## Ga2Al3P5 [R3m]
r²SCAN results
hole mass (harmonic mean over directions): 0.299 m_e

## Mn2AlSi [I4/mmm, #139], AFM, alternating (100) planes
r²SCAN results
calculated band gap: 0.00 eV

## Co3BSn [Pm-3m, #221], [001]–[110] shear strain: +2.25%
v2-sregTM results
density of states within about 0.2 eV of the Fermi level: 0.703 states/eV per atom

## Cr2NiAu [P4/mmm, #123], -1.2% uniaxial deformation along [110]
r²SCAN results
net moment: 0.00 μB/atom

## CrPd9Ag2 [P4/mmm, #123], AFM, alternating (110) planes
GGA-PBEsol results
remark: doubtful
net moment: 0.00 μB/atom

## Hg2Ge2PAs3 [C2, #5], C2 site ordering, fraction of unlike pairs = 42%
r²SCAN results
density: 6.752 g/cm³
mean distance to the nearest neighbour: 2.453 Å
lattice constant a: 8.373 Å
lattice constant b: 11.26 Å
lattice constant c: 8.373 Å
β of the conventional cell: 90.30 °

## Cd2SeS [Pmc2_1, #26]
AM05 results
volume: 26.7 Å³/atom

## In3GaP2Bi2 [Amm2, #38]
r²SCAN+D4 results
calculated band gap: 0.00 eV

## UNi2Al3 [P6/mmm]
DFT-LDA results
remark: not the ground state
density of states within about 0.2 eV of the Fermi level: 1.188 states/eV per atom
spin polarisation near the Fermi level: 50.16 %
largest spin moment on one atom: 1.222 μB

## MgGeIn2O5 [P3m1]
DFT-LDA results
remark: doubtful: it includes the strain energy of another functional's geometry
energy of formation: -1.83 eV/atom

## SrTeWO6 [P3, #143], with the lattice vectors of BaTeWO6
GGA-PBEsol results
shear modulus (Hill average): 24.36 GPa
Young's modulus (Hill average): 62.26 GPa
elastic constant C11: 112.4 GPa
elastic constant C12: 58.95 GPa
elastic constant C13: 19.49 GPa

## CaInAlSe4 [I-4, #82]
GGA-PBEsol results
mean electron mass: 0.25 m_e

## Au4AgGa [Cmmm, #65]
r²SCAN results
density: 15.54 g/cm³
mean distance to the nearest neighbour: 2.819 Å
lattice constant a: 4.103 Å
lattice constant b: 11.97 Å
lattice constant c: 4.201 Å
mean distance from the Ag site to its 12 nearest neighbours: 2.872 Å

## Sc6TeO12 [R-3], at 12 GPa
GGA-PBEsol results
onset of strong absorption (10 per μm): 4.704 eV
reflectance at 589 nm: 15.24 %
refractive index at 589 nm: 2.281
extinction coefficient at 589 nm: 0.000
refractive index at 193 nm: 2.751

## VWO2 [R-3m, #166]
r²SCAN results
calculated band gap: 0.00 eV

## GeSe2 [I-42d, #122], -1% biaxial strain parallel to (110)
HSE results
calculated smallest direct gap: 2.815 eV
energy relative to the unstrained cell: 0.673 meV/atom
mean in-plane stress, positive in tension: -0.372 GPa
observed: unstrained GeSe2 (P21/c): band gap 2.5 eV (crystalline)